AgZn2InS4 (Pmn21), temperature: 900, bands: hse06, carriers: holes, doping: 19
functional: strained cells' stresses (r2SCAN)
longitudinal modulus, as AMSET was given it: 100 GPa

ordered MgSe0.5S0.5 (Pna21), temperature: 600, bands: hse06, carriers: electrons, doping: 19
functional: strained cells' stresses (r2SCAN)
longitudinal modulus, as AMSET was given it: 80 GPa

Al2SbAs (I-42d)
functional: strained cells' stresses (r2SCAN+rVV10)
longitudinal modulus, as AMSET was given it: 117 GPa

Mg2Si (Fm-3m)
functional: strained cells' stresses (r2SCAN)
longitudinal modulus, as AMSET was given it: 128 GPa

NaTlTe (P4/nmm)
functional: strained cells' stresses (r2SCAN+rVV10)
longitudinal modulus, as AMSET was given it: 34 GPa

ordered CuIn0.5Ga0.5S2 (I-42m)
functional: strained cells' stresses (r2SCAN)
longitudinal modulus, as AMSET was given it: 122 GPa

CaZn2P2 (P-3m1)
functional: strained cells' stresses (r2SCAN)
longitudinal modulus, as AMSET was given it: 142 GPa

α′-gallium sesquisulfide (Cc)
functional: strained cells' stresses (r2SCAN)
longitudinal modulus, as AMSET was given it: 73 GPa

Ag2ZnSnTe4 (I-4)
functional: strained cells' stresses (r2SCAN)
longitudinal modulus, as AMSET was given it: 64 GPa

BeAl2S4 (I-42m)
functional: strained cells' stresses (r2SCAN)
longitudinal modulus, as AMSET was given it: 114 GPa

ordered CuIn0.5Al0.5S2 (I-4)
functional: strained cells' stresses (r2SCAN)
longitudinal modulus, as AMSET was given it: 122 GPa

CdAlBiTe (R3m), temperature: 900, bands: hse06, carriers: electrons, doping: 19
functional: strained cells' stresses (r2SCAN+rVV10)
longitudinal modulus, as AMSET was given it: 70 GPa

BiScS3 (R3c)
functional: strained cells' stresses (r2SCAN+rVV10)
longitudinal modulus, as AMSET was given it: 105 GPa

Nb2Te9 (P-1)
functional: strained cells' stresses (r2SCAN+rVV10)
longitudinal modulus, as AMSET was given it: 32 GPa

SiAsS (P-1)
functional: strained cells' stresses (r2SCAN+rVV10)
longitudinal modulus, as AMSET was given it: 44 GPa

La3BiO7 (Cmcm)
functional: strained cells' stresses (r2SCAN)
longitudinal modulus, as AMSET was given it: 222 GPa

Fe3Al2Si3 (P-1)
functional: strained cells' stresses (r2SCAN)
longitudinal modulus, as AMSET was given it: 364 GPa

Mg2HgTe3 (Imm2), temperature: 600, bands: hse06, carriers: holes, doping: 19
functional: strained cells' stresses (r2SCAN+rVV10)
longitudinal modulus, as AMSET was given it: 57 GPa

kesterite Ag2ZnSiS4
functional: strained cells' stresses (r2SCAN+rVV10)
longitudinal modulus, as AMSET was given it: 94 GPa

ordered CuIn0.5Al0.5Se2 (I-4)
functional: strained cells' stresses (r2SCAN+rVV10)
longitudinal modulus, as AMSET was given it: 104 GPa

BaCuSiTe3 (Pc)
functional: strained cells' stresses (r2SCAN+rVV10)
longitudinal modulus, as AMSET was given it: 47 GPa

SrSn3Se4 (Pm)
functional: strained cells' stresses (r2SCAN+rVV10)
longitudinal modulus, as AMSET was given it: 59 GPa

alpha-magnesium pyrovanadate (P21/c)
functional: strained cells' stresses (r2SCAN)
longitudinal modulus, as AMSET was given it: 178 GPa

ternary skutterudite Rh2Ge3Se3 (R-3)
functional: strained cells' stresses (r2SCAN)
longitudinal modulus, as AMSET was given it: 201 GPa